Simulation summary

WC predicts that the (100) surface of Ta2W3Si10 (space group C2/m) (12.5 Å film) has a work function of 4.7 eV. HLE17 predicts that BeZnS$_{2}$ (space group #31) has an electron effective mass of 0.39 m_e. PBEsol+DMFT gives Ti$_{2}$Ir$_{2}$Co$_{2}$ZnGa (space group #115) a largest lasting moment of a d shell in the paramagnet of 0.472 μB and a largest instantaneous moment of a d shell of 1.562 μB. DFT-PBEsol gives an Ag$_\text{Mg}$ center in SrMg$_{4}$Y$_{3}$ (space group #123) (1 in 16) a density of states within about 0.4 eV of the Fermi level of 0.996 states/eV per atom. DFT-r2SCAN gives the (311) face of Cu3Au-type Pt$_{3}$Sn (3.6 Å film) a work function of 4.9 eV. r2SCAN+D3(BJ) predicts that Sn2S3Se (space group P-1) (remark: doubtful: differences from other cells or methods may come from unequal k-meshes, smearings or other settings) has an electron effective mass of 0.38 m_e. HISS+SOC predicts that the (110) face of MoPtPdNi (space group #99) (5.7 Å film) (remark: doubtful: it includes the strain energy of another functional's geometry) has a surface energy of 2.4 J/m2. DFT-r2SCAN predicts that Nb$_{3}$Mo$_{4}$ (space group #148) has a formation energy of -0.1 eV/atom. DFT-HSE06 predicts that the neutral Al vacancy (V_Al) in AlLaGeO5 (space group No. 15) (supercell of 48 atoms) has a theoretical widest gap near the Fermi level of 2.389 eV, a theoretical gap between filled and empty levels of 0.276 eV, a net spin moment of the cell of 3 μB and a largest spin moment on one atom of 0.693 μB. MACE-MPA-0 (machine-learned potential) gives an O$_\text{S}$ center in stannite Cu$_{2}$HgGeS$_{4}$ (1 in 16) a substitution energy of -0.8 eV. DFT-r2SCAN gives the (110) face of W$_{2}$Mo$_{3}$ (space group #139) (4.4 Å film) a mean distance to the nearest neighbour of 2.562 Å, a distance between the film's outermost nuclei of 2.096 Å and a shortest distance between two atoms of 2.561 Å. DFT-r2SCAN predicts that the (11$\bar{2}$0) face of BaAuSn (space group #187) (9.8 Å film) has a density of states within about 0.2 eV of the Fermi level of 0.874 states/eV per atom. WC gives the (101) surface of La6Sn3O2 (space group I4/mmm) (14.3 Å film) a density of states within about 0.2 eV of the Fermi level of 0.759 states/eV per atom. MACE-MPA-0 (machine-learned potential) gives a Ca$_\text{Gd}$ center in Gd$_{2}$SnS$_{5}$ (space group #55) (1 in 8) a substitution energy of 1.1 eV. MACE-MPA-0 (machine-learned potential) predicts that SrReO3 (space group C2/m) has a lowest optical phonon at the zone centre (negative if imaginary) of 64.89 cm⁻¹. DFT-HSE06 predicts that Cu3PS4 (space group Pmn21) has a theoretical widest gap near the Fermi level of 2.330 eV and a theoretical gap between filled and empty levels of 2.330 eV.